Calculated properties

Sc2Ru4BCSi2 (Amm2), on the lattice of Sc2Co4BCSi2 by AM05 -> density of states within about 0.2 eV of the Fermi level 0.534 states/eV per atom
CuSnS<sub>3</sub> (R-3, rhombohedral), -1.5% axial strain in the [0001] direction by HSE06+D3(BJ) -> density of states within about 0.2 eV of the Fermi level 0.503 states/eV per atom
A15 Ta<sub>3</sub>Sn, (001) plane strained biaxially by -3.6%, remaining dimensions unchanged by r²SCAN+SOC -> density of states within about 0.2 eV of the Fermi level 0.983 states/eV per atom, energy relative to the unstrained cell 71.45 meV/atom, mean in-plane stress, positive in tension -19.06 GPa
NbNi3 (Pm-3m) by LDA+SOC -> density of states within about 0.2 eV of the Fermi level 1.989 states/eV per atom, largest spin moment on one atom 0.000 μB
SrCaAg<sub>2</sub>Au<sub>2</sub>Si<sub>4</sub> (C222, orthorhombic) by LDA -> density of states within about 0.2 eV of the Fermi level 0.278 states/eV per atom
AgSn<sub>2</sub>Sb (R-3m, rhombohedral) by HSE06 -> density of states within about 0.2 eV of the Fermi level 0.396 states/eV per atom, mean Fermi velocity 10.23 10⁵ m/s
SrCr<sub>2</sub>C<sub>2</sub> (I4/mmm, tetragonal) by LDA -> density of states within about 0.2 eV of the Fermi level 0.870 states/eV per atom, largest spin moment on one atom 0.006 μB
NbNiSi (I4/mmm, tetragonal), at the lattice parameters of ZrNiSi by PBEsol -> density of states within about 0.2 eV of the Fermi level 0.762 states/eV per atom, Drude plasma energy (mean over directions) 3.209 eV, Drude plasma energy (in the basal plane) 2.893 eV, Drude plasma energy (along c) 3.762 eV, resistivity times mean free path, ρλ (mean over directions) 14.11 10⁻¹⁶ Ω m², resistivity times mean free path, ρλ (in the basal plane) 17.18 10⁻¹⁶ Ω m²
CuAuZnGeTe<sub>4</sub> (I-4, tetragonal) by r²SCAN+D3(BJ)-ATM+SOC -> density of states within about 0.2 eV of the Fermi level 0.066 states/eV per atom
Ag<sub>2</sub>BC<sub>2</sub> (I4/mmm, tetragonal), at the lattice parameters of Mg<sub>2</sub>BC<sub>2</sub> by MS-B86bl -> density of states within about 0.2 eV of the Fermi level 0.504 states/eV per atom
Pt5Au (P4/mmm), at 10 GPa by LDA -> density of states within about 0.2 eV of the Fermi level 1.405 states/eV per atom
Ti<sub>2</sub>InO (P6<sub>3</sub>/mmc, hexagonal) by PBEsol -> density of states within about 0.2 eV of the Fermi level 0.778 states/eV per atom, shear modulus (Hill average) 66.98 GPa, Young's modulus (Hill average) 173.7 GPa, elastic constant C11 207.1 GPa, elastic constant C12 79.67 GPa, elastic constant C13 122.9 GPa
Ta<sub>2</sub>V<sub>2</sub>CN<sub>3</sub> (P3m1, trigonal) by LDA -> density of states within about 0.2 eV of the Fermi level 0.435 states/eV per atom
Ti<sub>4</sub>TaCo<sub>3</sub> (P4/mmm, tetragonal) by WC -> density of states within about 0.2 eV of the Fermi level 1.043 states/eV per atom
ZrNbSb (I4/mmm) by PBEsol -> density of states within about 0.2 eV of the Fermi level 0.570 states/eV per atom, shear modulus (Hill average) 42.24 GPa, Young's modulus (Hill average) 115.0 GPa, elastic constant C11 157.4 GPa, elastic constant C12 136.2 GPa, elastic constant C13 102.7 GPa
Pt<sub>3</sub>PdSi<sub>2</sub> (Cm, monoclinic) by r²SCAN+rVV10 -> density of states within about 0.2 eV of the Fermi level 0.446 states/eV per atom